First-principles data

crystal	symmetry	case	functional	remark	result
Si	Fd-3m	ordered alloy with Be on 1 of 16 Si sites, neutral Si15Be cell of symmetry F-43m, in tension along [111], other stresses relaxed	r²SCAN	-	distance between the Si-Si neighbours that the load stretches most (at 0% tensile strain) 2.350 Å; distance between the Si-Si neighbours that the load stretches most (at 1% tensile strain) 2.363 Å; distance between the Si-Si neighbours that the load stretches most (at 2.5% tensile strain) 2.380 Å; distance between the Si-Si neighbours that the load stretches most (at 5% tensile strain) 2.410 Å; distance between the Si-Si neighbours that the load stretches most (at 7.5% tensile strain) 2.451 Å; distance between the Si-Si neighbours that the load stretches most (at 10% tensile strain) 2.500 Å
cobalt disilicide (CoSi2)	No. 225	fluorite-type structure, in uniaxial strain normal to (100), lateral lattice held	r²SCAN	run without spin, though a magnetic state lies lower at the highest stress; past the first instability in r2SCAN	distance between the Si-Si neighbours that the load stretches most (at 45% tensile strain) 3.852 Å; distance between the Si-Si neighbours that the load stretches most (at 48% tensile strain) 3.931 Å; distance between the Si-Si neighbours that the load stretches most (at 51% tensile strain) 4.011 Å; distance between the Si-Si neighbours that the load stretches most (at 54% tensile strain) 4.091 Å; distance between the Si-Si neighbours that the load stretches most (at 57% tensile strain) 4.171 Å; distance between the Si-Si neighbours that the load stretches most (at 60% tensile strain) 4.250 Å